C18H14O2S2 (P-1, triclinic) | r2SCAN+rVV10 | O-site Vzz: -17.0 ×10²¹ V/m² | asymmetry parameter η of the O EFG tensor: 0.20 | O quadrupolar coupling constant CQ (absolute value): 10.5 MHz | highest ν_NQR(O): 3.13 MHz | S-site Vzz: 16.1 ×10²¹ V/m² | asymmetry parameter η of the S EFG tensor: 0.67